bare Mo(110), surface Mo atom (bonded to H and 10 Mo; level with the adsorbate-free surface's top heavy atom; one of 4 alike) beside reacted C2H4 (split into C2H2 (on Mo) and 2 × H (on Mo)), coverage 0.89 per nm² / r2SCAN on r2SCAN+rVV10 geometries (remark: other products may be lower) / ground-state Bader charge of Mo 0.11 e / final-state Bader charge of Mo, including the core-hole charge -0.32 e